{"formula": "a-InGaZnO₄ (cooling rate 270 K/ps)", "case": "O atom (bonded to 1 In, 1 Ga and 1 Zn; 3.46 Å from the defect) at interstitial H (charge -1; as a hydroxyl; nearest metals Zn at 2.5 Å, Ga at 2.6 Å, Zn at 2.6 Å, Ga at 2.8 Å and In at 2.8 Å)", "xc": "r2SCAN meta-GGA", "remark": "not checked against measurements; a learned potential made the glass; it may ionize in a larger cell; metals trap two of the electrons, and in HSE06 such forms are almost never as stable as charge +1; without the cell's charged background, about 0.2 eV higher per unit of positive charge; with the core hole its sign may differ", "initial-state O 1s binding-energy shift (relative to its element's mean in the defect-free film) [eV]": -0.21, "initial-state O 1s binding-energy shift (relative to the same atom without the defect) [eV]": 0.04}